Crystal	Case	Theory	Remark	Result
CCHCCHC* → CHCCHC* + C* on Ru(101̄1)	-	harmonic transition-state theory on RPBE//rev-vdW-DF2	-	log10 of the forward rate coefficient in s⁻¹ at 200 °C 7.4; log10 of the forward rate coefficient in s⁻¹ at 300 °C 8.4; log10 of the forward rate coefficient in s⁻¹ at 400 °C 9.2; base-10 logarithm of the per-site reverse rate constant in s⁻¹ at 300 °C and unit coverages 1.7
*CH₃CH₂OH + *F → *CH₃CH₂O + *HF on Mo(110)	-	harmonic transition-state theory on optB88-vdW//rev-vdW-DF2	the same calculation in rev-vdW-DF2 missed its lab check on barriers; a lower minimum lies just before the saddle	log10 of the forward rate constant in s⁻¹ at 200 °C, per site at unit coverages 9.2; log10 of the forward rate constant in s⁻¹ at 300 °C, per site at unit coverages 9.9; log10 of the forward rate constant in s⁻¹ at 400 °C, per site at unit coverages 10.4
the reaction RhCl(CO)2* → RhCl(CO)* + CO* on Rh(111) precovered with 7.9 CO per nm²	1.01 nm² cell	harmonic transition-state theory on optB88-vdW//rev-vdW-DF2	the same calculation in rev-vdW-DF2 missed its lab check on clean surfaces' barriers; an adsorbed state may be short-lived; may be too fast, as any rise to the separated fragments isn't counted	log10 of the forward rate coefficient in s⁻¹ at 200 °C 8.5; log10 of the forward rate coefficient in s⁻¹ at 300 °C 9.2; log10 of the forward rate coefficient in s⁻¹ at 400 °C 9.7
breakdown of CF₂C(O)CC(CF₃)O already adsorbed on iridium (211) into CF₃C(O)CCO* and CF₂*	-	harmonic transition-state theory on r2SCAN+rVV10//rev-vdW-DF2	the same calculation in rev-vdW-DF2 missed its lab check on barriers	log10 of the forward rate coefficient in s⁻¹ at 200 °C 6.7; log10 of the forward rate coefficient in s⁻¹ at 300 °C 7.9; log10 of the forward rate coefficient in s⁻¹ at 400 °C 8.8; base-10 logarithm of the per-site reverse rate constant in s⁻¹ at 300 °C and unit coverages -0.3